* Sr₃Zn₂O₄Cl₂ (space group No. 139): DFT (r2SCAN) volume 17 Å³ per atom
* LaWN3 (space group Ima2), interstitial H: the study of a defect (r²SCAN, against HSE06's band edges) defect formation energy at mid-gap under the most favorable growth conditions 0.49 eV, H⁺ interstitial formation energy at the top of the valence band (chemical potential from H₂ gas) -0.23 eV
* TaWSi₄ (space group No. 12): DFT (r2SCAN) ρ 9.48 g cm⁻³, formation energy ΔEcp relative to the most competing phases 38 meV per atom, E_coh 6.11 eV atom⁻¹, density of states at the Fermi level 0.23 per eV per atom
* Ni2AuSn4 (space group R-3m): a learned potential, on slabs that it relaxed and DFT didn't ⟨γ⟩_Wulff (MLIP-relaxed slabs, not DFT-relaxed) 1.17 J/m², Wulff area fraction of the main facet family from slabs relaxed with a machine-learning potential but not with DFT 26 %, flatness of the equilibrium crystal shape from slabs relaxed with a machine-learning potential rather than DFT 1, equilibrium morphology elongation (slabs optimised with an ML potential, not with DFT) 1.06, sphericity Ψ of the Wulff construction from slabs optimized with a machine-learned interatomic potential and not with DFT 0.97
* Al₃GaAsSb₃ grown cation-first on In₂PAs that is strained by +0.3%: HSE06 with PBE spin-orbit shift and PBE potential alignment (remark: positive if it keeps its carrier in the second material) valence-band offset ΔEv -0.364 eV, ΔEc 0.378 eV
* U₂W₃Si₄(100) slab (space group No. 14): DFT (r2SCAN) surface energy 1.6 J/m²
* TbIn(PO₄)₂ (space group No. 119): DFT (r2SCAN) (remark: 4f moments left out) net magnetization 0.0 μB per atom
* InO(OH) (indium oxyhydroxide) (space group No. 31): DFT (r2SCAN) ρ 6.12 g cm⁻³, formation energy ΔEcp relative to the most competing phases -3 meV per atom, E_coh 4.18 eV atom⁻¹; vs measured: density = 6.25 g/cm³ (X-ray density)
* CdThF₆ (space group No. 187): DFT (r2SCAN) ρ 7.47 g cm⁻³, formation energy ΔEcp relative to the most competing phases 99 meV per atom, E_coh 5.15 eV atom⁻¹
* Rb₃YAs₂(100) slab (space group No. 72): r²SCAN+rVV10 surface energy 0.3 J/m²
* Lu2HfO4I2 (space group I4/mmm), (001) surface: r²SCAN+D4 surface energy 0.1 J/m²
* LiPt(110) slab (space group No. 221): DFT (PBE) E_vac − EF 4.2 eV